When tetragonal Be1 Ni1 Si2 Y1 [I4̄m2, no. 119] is calculated with r2SCAN, the incompressibility is 131 GPa.

When hexagonal Fe3 Mn3 P4 Sc1 [P6̄m2, no. 187] is calculated with r2SCAN, the ρ is 6.11 g/cm³, the cohesive energy of the solid is 4.42 eV/atom and the DOS(EF) is 0.32 per eV per atom.

We ran HSE06 on rhombohedral Al2 Bi2 Ca1 O7 [R32, no. 155] and found that its calculated smallest direct gap is 4.62 eV.

When hexagonal Ag1 Al1 As1 Cl7 [P6₃mc, no. 186] is calculated with PET-MAD, harmonic (on a structure that the potential relaxed and DFT didn't), the MLIP-predicted lowest ω_opt(Γ) (< 0 if imaginary) is -34 cm-1, the highest zone-centre mode wavenumber from an ML force field neglecting LO/TO splitting is 550 cm-1, the lowest phonon frequency at cell-doubling wavevectors from a machine-learning potential (negative if imaginary) is -33 cm-1, the imaginary soft-mode frequency from an ML potential (most negative value, 0 if none) is -34 cm-1 and the maximum phonon frequency (machine-learning potential) is 550 cm-1.

When monoclinic Fe2 Sc3 Si4 Ti1 [Cm, no. 8] is calculated with r2SCAN, the E_f is -0.67 eV/atom.

We ran r2SCAN on hexagonal ordered MnSe₀.₂₅S₀.₇₅ [P6̄m2, no. 187] and found that its net magnetization is 0.00 Bohr magnetons per atom.

We ran r2SCAN on hexagonal Br3 Cs1 V1 [P6₃/mmc, no. 194] (bands: r2scan) and found that its bandwidth W of the frontier d states is 2.17 eV, its maximum hopping amplitude t_max of the frontier d bands is 0.502 eV and its energy spread of the frontier d-orbital levels is 0.09 eV.

When C14 Laves phase KPb₂ is calculated with PBE, the E_f is -0.19 eV/atom.